DFT results

Compound, Symmetry, System, Theory, Computed widest DOS gap near the Fermi level E_F [eV], Computed HOMO-LUMO gap [eV], Total magnetization of the cell [μ_B], Largest single-site spin moment (m_max) [μ_B]
AgF6RbSi, "P312, #149", "neutral interstitial oxygen (O_i), 27 atoms/cell", r²SCAN0, 3.136, 2.493, 2, 1.075